Simulation summary

1. ZrRhP (space group Pnma), DFT-r2SCAN optimised structure, b_0 < a_0 < c_0: LAK (remark: its Fermi surface is small, so slight doping could change this greatly) Sharvin conductance per unit area through the (111) plane 0.0438 ×10¹⁵ S/m²
2. zinc-blende GaP (space group F-43m), Sb on Ga's site, charge +2, no free-carrier scattering, 1e20 defects/cm³: PBEsol (partly with r2SCAN force constants) + T-matrix and Boltzmann transport (remark: the same calculation in r2SCAN missed its lab check on dopants that give free carriers; the defect's scattering is probably a little low) lattice thermal conductivity at 300 K with defect scattering from force-constant changes only 75.0 W/mK
3. decomposition of SiBrCl₃* to SiBrCl₂* and Cl* on the Sc/Si-terminated (010) surface of ScSi indexed with c < a < b: harmonic transition-state theory on optB88-vdW//rev-vdW-DF2 (remark: the same calculation in rev-vdW-DF2 missed its lab check on barriers; the program warned about an electronic state; it probably has a faster way to split; no saddle, as the path falls straight to the products; a reactant or product has no intact minimum) log10 of the reverse rate constant in s⁻¹ at 300 °C, per site at unit coverages -22.5
4. free pair of neutral aluminum and molybdenum atoms, lowest unrestricted SCF solution located: scalar-relativistic r2SCAN ⟨S²⟩(R = 1.1 Å) 0.76, ⟨S²⟩(R = 1.2 Å) 3.77, ⟨S²⟩(R = 1.3 Å) 3.77, ⟨S²⟩(R = 1.4 Å) 3.77, ⟨S²⟩(R = 1.5 Å) 3.79, ⟨S²⟩(R = 1.6 Å) 3.81
5. InGaZnO4 (space group P2/m), Al on Ga's site next to a vacancy of O, with its cations ordered, on the O site with 1 Ga + 3 In neighbours at a mean 2.15 Å, net spin 1 μB at charge +1 and 0 μB at charge 0, in a metastable form at charge 0: r2SCAN (remark: one charge is never the lowest (negative U); the pair isn't bound at some charges; one charge would lose its carrier to a band; such values missed their lab check) E_rel (q = +1, from the q = 0 geometry) 0.81 eV, S (q = +1, from the q = 0 geometry) 37, effective phonon energy at charge +1, +1/0 configuration coordinate 17 meV, effective phonon energy at charge 0, +1/0 configuration coordinate 18 meV, PL band width W(0 K) for hole capture by the 0 state 0.42 eV
6. bare ruthenium(0001), reaction HfCp(NMe2)3 → C11H22HfN3* + H* (by C-H scission; HfCp(NMe2)3 = (cyclopentadienyl)tris(dimethylamido)hafnium) at a full inhibitor layer of ethanethiol (bound by EtSH → C2H5S* + ½ H2; 6.3 per nm²), less one molecule per cell,, 1.57 nm² periodic slab model: r2SCAN+rVV10 (remark: not checked against measurements; an unconfirmed saddle; the inhibitors move aside, over an unknown barrier) saddle-point energy relative to the isolated reactants 1.28 eV, barrier height measured from the adsorbed state 2.06 eV, change in transition-state energy due to the inhibitor (inhibited − uninhibited, most favorable site on each) 4.33 eV
7. clean AlN(101̄0) surface, C atom (bonded to 3 H and C) of intact adsorbed EtOH, surface concentration Γ = 1.08 nm⁻²: r2SCAN ΔSCF on r2SCAN+rVV10 geometries (remark: not checked against measurements; at best metastable, as a reacted form is lower) core-level C 1s binding-energy shift (relative to C bonded to 3 H and C in gaseous EtOH) -0.07 eV, initial-state part of the C 1s shift (relative to C bonded to 3 H and C in gaseous EtOH) 1.34 eV, final-state (screening) part of the C 1s shift (relative to C bonded to 3 H and C in gaseous EtOH) -1.41 eV
8. bare W(110), reaction [C5H14NSi]* + TaCl5 → Cl* + [C5H14NSi]TaCl4* at a full inhibitor layer of (dimethylamino)trimethylsilane (bound by SiMe3(NMe2) → SiC5H14N* + ½ H2; 2.0 per nm²), 1.48 nm² cell: r2SCAN+rVV10 (remark: an unconfirmed saddle; its electronic state is in doubt) Bader charge on the reacting W atom in the transition state 0.07 e, Bader charge on the reacting N atom in the transition state -1.45 e, Bader charge on the reacting Ta atom in the transition state 2.24 e, Bader charge on the reacting Cl atom in the transition state -0.71 e
9. bare Mo(110), Si atom (in SiH; bonded to H, and to 4 Mo of the surface) of the adsorbed product of the step SiH2* → SiH* + H* (earlier: SiH4 dissociates at its bond to H, then the fragment gives H to the face), coverage 0.89 per nm²: RPBE ΔSCF on r2SCAN+rVV10 geometries (remark: not checked against measurements; the product may have lower forms) Si 2p3/2 binding energy shift relative to Si bonded to 4 H in gas-phase SiH₄, with the work function of the adsorbate-free surface added -3.98 eV
10. fluorinated wz-ZnO(101̄0), 11.9 F nm⁻², ligand transfer F* + BBr3 → Br* + BFBr2, which hands Br to a top Zn atom (originally bonded to 4 F and 1 O), in-plane supercell area: 1.34 nm2: r2SCAN+rVV10 (remark: not checked against measurements; the surface is metastable, as it has a lower form) reactant adsorption energy before reaction (negative means binding) -1.30 eV, reaction energy from the separated reactants to the separated products -1.40 eV, energy of the adsorbed product state with respect to the separated reactants -2.53 eV, desorption energy (E_des) of the gas-phase product 1.13 eV
11. bare W(110) surface versus an amorphous Si₃N₄ surface with 4.3 NH₂ per nm² and 4.3 NH per nm², initial uptake of Mo(CO)6 after the inhibitor hexafluoroacetylacetone (enol) (100 Pa; a layer with a one-molecule gap in each cell wherever it stays), precursor supplied at 10 Pa: transition-state theory on rev-vdW-DF2//r2SCAN+rVV10 (no better than guessing on published processes) (remark: this method missed its lab check on sticking probabilities; first steps on ideal surfaces, not a film's selectivity; one patch of a glass that a learned potential made; the slab has a lower form; this approach missed its lab check on selectivity; uptake on W(110) may be too high) log10 of the uptake rate ratio of W(110) to Si₃N₄ at 150 °C 15.9, log10 of the uptake rate ratio of W(110) to Si₃N₄ at 250 °C 13.5, log10 of the uptake rate ratio of W(110) to Si₃N₄ at 350 °C 11.9
12. CCCC adsorbed on Al/Rh-terminated RhAl(110): r2SCAN+rVV10//rev-vdW-DF2 (remark: the same calculation in rev-vdW-DF2 missed its lab check) formation energy relative to CH₄(g) and H₂(g) 8.60 eV